Within r2SCAN+rVV10, the reaction HF(g) → HF(surface, split or whole) on GaN (0001) face bearing H2O on one in four first-layer Ga atoms and OH on all the others, once it has adsorbed 1.9 HF/nm² (surface area of 1.05 nm² per cell) (remark: not checked against measurements; the polar slab has an unscreened field; the starting surface has a lower form) is found to have a mean energy change of the reaction on going from zero to this coverage of -1.19 eV and a mean energy of reaction for raising the coverage from 1.0 per nm² to this value of -1.07 eV.
The reaction HCl(g) → HCl(surface, split or whole) on HfO2 (001) facet (monoclinic, aminated, bridging NH2 density 3.8 nm⁻², bridging OH density 3.8 nm⁻²) after an areal HCl uptake of 3.8 nm⁻² (surface area of 1.05 nm² per cell) was studied in RPBE//r2SCAN+rVV10 (remark: not checked against measurements; a rebuilt layer, which a real surface needn't reach; the starting surface has a lower form), where its mean energy change of the reaction on going from zero to this coverage equals -1.05 eV and its mean energy of reaction for raising the coverage from 1.9 per nm² to this value equals -0.52 eV.
Within r2SCAN+rVV10, the reaction HF(g) → HF(surface, split or whole) on rearranged form of amorphous Si3N4 with NH2 and NH, after adsorbing 0.9 HF per nm² (1.16 nm² cell) (remark: not checked against measurements; a rebuilt layer, which a real surface needn't reach; its edge-sharing tetrahedra may be unusually reactive; one patch of a glass that a learned potential made) is found to have a mean energy change of the reaction on going from zero to this coverage of -2.90 eV.
The reaction HBr(g) → Br(surface) + 1/2 H2(g) on Cu(100) surface carrying 3.9 adsorbed bromine atoms per nm², with no termination before adsorption (surface area of 1.01 nm² per cell) was studied in r2SCAN+rVV10 (remark: this method missed its lab check), where its mean energy change of the reaction on going from zero to this coverage equals -1.88 eV.
The reaction H(g) → H(surface) on monolayer H-terminated Si(111) (one H per top Si atom) after uptake of a further 1.7 H atoms per nm² (surface area of 1.15 nm² per cell) was studied in RPBE//r2SCAN+rVV10 (remark: r2SCAN+rVV10 missed its lab check on metals; a rebuilt layer, which a real surface needn't reach), where its mean energy change of the reaction on going from zero to this coverage equals -1.95 eV.
The reaction OH(surface) + 1/2 F2(g) → F(surface) + 1/2 O2(g) + 1/2 H2(g) on hydroxylated bixbyite In2O3(111), with 3.4 bridging OH per nm², after replacing 1.1 OH per nm² by F (1.78 nm² cell) was studied in RPBE//r2SCAN+rVV10 (remark: not checked against measurements), where its mean energy change of the reaction on going from zero to this coverage equals -0.82 eV.
Within RPBE//r2SCAN+rVV10, the reaction HI(g) → I(surface) + 1/2 H2(g) on initially bare RuAl(110), after adsorbing 4.0 I per nm² (1.00 nm² cell) (remark: r2SCAN+rVV10 missed its lab check; r2SCAN+rVV10's magnetism here may be an artefact) is found to have a mean energy change of the reaction on going from zero to this coverage of -1.59 eV.
Within RPBE//r2SCAN+rVV10, the reaction HF(g) → HF(surface, split or whole) on (0001) surface of fluorinated α-Al2O3, 15.3 bridging fluorine atoms per nm², with a further 2.9 HF per nm² adsorbed (surface area of 1.37 nm² per cell) (remark: not checked against measurements; a rebuilt layer, which a real surface needn't reach) is found to have a mean energy change of the reaction on going from zero to this coverage of -0.35 eV and a mean energy of reaction for raising the coverage from 1.5 per nm² to this value of -0.32 eV.
Within rev-vdW-DF2//r2SCAN+rVV10, the reaction HCl(g) → Cl(surface) + 1/2 H2(g) on initially bare Al(110), after adsorbing 1.1 Cl per nm² (0.90 nm² cell) (remark: r2SCAN+rVV10 missed its lab check) is found to have a mean energy change of the reaction on going from zero to this coverage of -1.51 eV.
The reaction 1/2 H2(g) → H(surface) on initially bare Mo(110), after adsorbing 14.3 H per nm² (0.84 nm² cell) was studied in RPBE//r2SCAN+rVV10 (remark: r2SCAN+rVV10 missed its lab check), where its mean energy change of the reaction on going from zero to this coverage equals -0.57 eV and its mean energy of reaction for raising the coverage from 10.7 per nm² to this value equals -0.53 eV.
The reaction HBr(g) → Br(surface) + 1/2 H2(g) on initially bare TiN(100), after adsorbing 2.8 Br per nm² (0.71 nm² cell) was studied in rev-vdW-DF2//r2SCAN+rVV10 (remark: not checked against measurements), where its mean energy change of the reaction on going from zero to this coverage equals -1.64 eV.
Within RPBE//r2SCAN+rVV10, the reaction OH(surface) + 1/2 F2(g) → F(surface) + 1/2 O2(g) + 1/2 H2(g) on α-quartz SiO2(0001) with 9.7 geminal silanols per nm², after replacing 9.7 OH per nm² by F (1.44 nm² cell) (remark: not checked against measurements) is found to have a mean energy change of the reaction on going from zero to this coverage of -0.64 eV.
The reaction O(surface) + 2 HBr(g) → 2 Br(surface) + H2O(g) on originally bare rutile-type TiO2(110) slab with 3.5 O nm⁻² removed and 2 Br added in place of each (surface area of 1.15 nm² per cell) was studied in RPBE//r2SCAN+rVV10 (remark: not checked against measurements; sensitive to the slab's thickness), where its mean energy change of the reaction on going from zero to this coverage equals 0.14 eV and its mean energy of reaction for raising the coverage from 2.6 per nm² to this value equals 0.91 eV.
The reaction O(surface) + 1/2 S2(g) → S(surface) + 1/2 O2(g) on initially clean amorphous InGaZnO4 with 12.0 O atoms per nm² replaced by S (surface area of 1.16 nm² per cell) was studied in RPBE//r2SCAN+rVV10 (remark: not checked against measurements; a rebuilt layer, which a real surface needn't reach; one patch of a glass that a learned potential made; the slab may be too thin), where its mean energy change of the reaction on going from zero to this coverage equals 0.85 eV.
The reaction 1/2 O2(g) → O(surface) on Si0.5Ge0.5(100)-(2×1):H surface (one H on each dimer atom) with 6.5 O per nm² then adsorbed (surface area of 1.23 nm² per cell) was studied in RPBE//r2SCAN+rVV10 (remark: r2SCAN+rVV10 missed its lab check on metals; a rebuilt layer, which a real surface needn't reach; one random arrangement of the alloy), where its mean energy change of the reaction on going from zero to this coverage equals -3.17 eV and its mean energy of reaction for raising the coverage from 3.3 per nm² to this value equals -3.18 eV.
Within RPBE//r2SCAN+rVV10, the reaction HF(g) → HF(surface, split or whole) on AlN(10-10), with one OH on each top Al and one H on each top N, after adsorbing 4.3 HF per nm² (surface area of 0.93 nm² per cell) (remark: not checked against measurements; a rebuilt layer, which a real surface needn't reach; the starting surface has a lower form) is found to have a mean energy change of the reaction on going from zero to this coverage of -1.89 eV and a mean energy of reaction for raising the coverage from 2.2 per nm² to this value of -2.07 eV.
Within RPBE//r2SCAN+rVV10, the reaction F(g) → F(surface) on NiAl(110) slab, initially bare, with F surface coverage of 26.0 atoms per square nanometre (surface area of 0.92 nm² per cell) (remark: r2SCAN+rVV10 missed its lab check; a rebuilt layer, which a real surface needn't reach) is found to have a mean energy change of the reaction on going from zero to this coverage of -4.84 eV.
Within RPBE//r2SCAN+rVV10, the reaction H(g) → H(surface) on initially bare Ni(110), after adsorbing 2.9 H per nm² (0.68 nm² cell) (remark: r2SCAN+rVV10 missed its lab check; its electronic state is in doubt) is found to have a mean energy change of the reaction on going from zero to this coverage of -2.49 eV.
The reaction H2O(g) → O(surface) + H2(g) on Ru(10-10) surface carrying 17.4 adsorbed oxygen atoms per nm², with no termination before adsorption (surface area of 0.92 nm² per cell) was studied in RPBE//r2SCAN+rVV10 (remark: r2SCAN+rVV10 missed its lab check; a rebuilt layer, which a real surface needn't reach; r2SCAN+rVV10's magnetism here may be an artefact), where its mean energy change of the reaction on going from zero to this coverage equals 0.78 eV.
The reaction 1/2 Cl2(g) → Cl(surface) on Pt(111) surface carrying 3.7 adsorbed chlorine atoms per nm², with no termination before adsorption (surface area of 0.80 nm² per cell) was studied in r2SCAN+rVV10 (remark: this method missed its lab check; r2SCAN+rVV10's magnetism here may be an artefact), where its mean energy change of the reaction on going from zero to this coverage equals -1.61 eV and its mean energy of reaction for raising the coverage from 1.2 per nm² to this value equals -1.57 eV.
Within HSE06//r2SCAN+rVV10, the reaction HCl(g) → HCl(surface, split or whole) on hydroxylated rutile SnO2(110), with 4.7 terminal OH and 4.7 bridging OH per nm², after adsorbing 6.2 HCl per nm² (surface area of 1.29 nm² per cell) (remark: not checked against measurements; sensitive to the slab's thickness) is found to have a mean energy change of the reaction on going from zero to this coverage of -0.76 eV and a mean energy of reaction for raising the coverage from 4.7 per nm² to this value of -0.33 eV.
Within RPBE//r2SCAN+rVV10, the reaction H2O(g) → O(surface) + H2(g) on O adsorbed on clean Ge(100)-p(2×2) with tilted dimers, 12.5 atoms/nm² (surface area of 1.28 nm² per cell) (remark: r2SCAN+rVV10 missed its lab check on metals; a rebuilt layer, which a real surface needn't reach) is found to have a mean energy change of the reaction on going from zero to this coverage of 0.04 eV.